Simulation summary

Q: What does r²SCAN-L give for Al4BaS6Se in Pm, No. 6 (close dopant pair) (remark: doubtful: it includes the strain energy of another functional's geometry)?
A: The interaction energy of the pair (negative for attraction) is 0.011 eV.

Task: estimate the DFT (PBEsol) result for Mg4MnSTe4 in I-4.
Answer: volume 30.2 Å³/atom